BaCo₂KO₄ in P2₁
functional: r2SCAN+U
formation energy per atom: -1.74 eV atom⁻¹

B₈P₆Ti₃ in P-3m1
functional: PBE
incompressibility: 173 GPa

K₄O₂₀SbV₇ in Pc
functional: r2SCAN+U
remark: the magnetic order is undecided
maximum on-site magnetic moment: 1.42 μB
magnetisation μ_0M: 0.05 T
E(lowest non-FM order) − E(FM): 0.0 meV per magnetic atom

Ca₃Ni₅Si in P-3m1
functional: r²SCAN
formation energy per atom: -0.27 eV atom⁻¹

CFe₆MnZn in I-4m2
functional: r²SCAN
maximum on-site magnetic moment: 3.52 μB
magnetisation μ_0M: 2.04 T
magnitude of the spin polarisation of the Fermi-level density of states: 16 %
E(lowest non-FM order) − E(FM): 45 meV per magnetic atom

NPt₂Zr₄ in Fd-3m
functional: r²SCAN
magnetic moment: 0.00 μB/atom

B₂BaCuO₅ in C2
functional: r²SCAN
maximum spin polarization of the current over all directions: 0.0 %
largest altermagnetic band splitting: 0.00 eV
average altermagnetic (AM) splitting of opposite-spin bands: 0.000 eV

EuOs₄P₄Sr in P4/mmm
functional: r²SCAN
magnetic moment: 0.69 μB/atom

KCoO2 in I-42d
functional: r2SCANh
electronic band gap (r2SCANh hybrid meta-GGA): 1.80 eV
difference between the direct and fundamental band gaps (r2SCANh): 0.00 eV

Ga₃MnZr₅ in P6₃/mcm, double counting: fixed, kelvin: 600
functional: PBEsol+DMFT at 600 K with a fixed double counting
magnetic-ion character at the poorer band edge in DMFT, set to 0 if gapless or if a wide band determines the gap: 0.0 %

NaY3Zr2C4 in R-3m
functional: r²SCAN
atomic volume: 19.0 Å³/atom

CNTh in C2/m, nonmagnetic calculation
functional: r²SCAN
theoretical VBM–CBM gap: 1.84 eV

Ca₃Cu₃GaZn in Cmc2₁
functional: r²SCAN
formation energy per atom: -0.24 eV atom⁻¹

Cs₂F₆LaNa in Fm-3m
functional: PBE
crystallographic density D_x: 4.29 g/cc
atomization energy per atom: 4.66 eV atom⁻¹

Ba₂LaO₆Ta in C2/m
functional: r²SCAN
crystallographic density D_x: 7.08 g/cc
energy relative to competing phases: -31 meV per atom
atomization energy per atom: 6.68 eV atom⁻¹

Ge₅Sb₂Te₅ in Pm
functional: r2SCAN+D4
crystallographic density D_x: 6.06 g/cc
energy relative to competing phases: 49 meV per atom
density of states at the Fermi level: 0.00 per eV per atom

Cl₃GeRb in R3c
functional: r²SCAN
crystallographic density D_x: 2.81 g/cc
energy relative to competing phases: 25 meV per atom
atomization energy per atom: 3.19 eV atom⁻¹

Ge₄La₃Li₃Zn₂ in P-3m1
functional: r²SCAN
formation energy per atom: -0.67 eV atom⁻¹

Fe₂Rh₅Sc in P4/mmm
functional: PBE
atomic volume: 14.2 Å³/atom

LaNaS₄ in C2
functional: HSE06
theoretical VBM–CBM gap: 2.47 eV

3C-BaO₃Ru, double counting: following, kelvin: 600
functional: PBEsol+DMFT at 600 K, paramagnetic
theoretical paramagnetic-phase band gap from dynamical mean-field theory: 0.0 eV
DMFT mass enhancement: 2.3
DMFT electronic specific heat coefficient per formula unit: 37.2 mJ/(mol K²)
largest dynamically screened local magnetic moment along a single axis in the paramagnetic phase (DMFT): 1.1 μB
maximum root-mean-square z component of the instantaneous local moment in DMFT: 1.79 μB

CuF₄Tl₂ in P2₁/c
functional: r²SCAN
atomic volume: 17.6 Å³/atom

MnCuGe in Pnma
functional: r²SCAN
atomic volume: 14.2 Å³/atom

CsKO₃Sn₂ in R32
functional: HSE06
theoretical VBM–CBM gap: 1.81 eV

Ca₃MgSe₄ in I4/mmm
functional: HSE06
atomic volume: 24.9 Å³/atom

Li₂O₃Ru in C2/c
functional: r²SCAN
crystallographic density D_x: 5.15 g/cc
energy relative to competing phases: 13 meV per atom
atomization energy per atom: 4.70 eV atom⁻¹
density of states at the Fermi level: 0.23 per eV per atom

Ag₃LiTe₂ in P2₁
functional: PBE
crystallographic density D_x: 7.01 g/cc
energy relative to competing phases: 12 meV per atom
atomization energy per atom: 2.63 eV atom⁻¹
density of states at the Fermi level: 0.004 per eV per atom

BeHLaPt in P4/nmm
functional: r²SCAN
incompressibility: 84 GPa

IrSiTh in I4₁md
functional: PBE
magnetic moment: 0.00 μB/atom

ScSi₂Zr in P2₁/m
functional: r²SCAN
atomic volume: 17.8 Å³/atom

OSr₂Te in P4/nmm
functional: HSE06
theoretical smallest direct band-gap energy E_g,dir: 2.80 eV

B₂HfHgO₆ in R-3
functional: r²SCAN
crystallographic density D_x: 7.34 g/cc
energy relative to competing phases: 19 meV per atom
atomization energy per atom: 6.13 eV atom⁻¹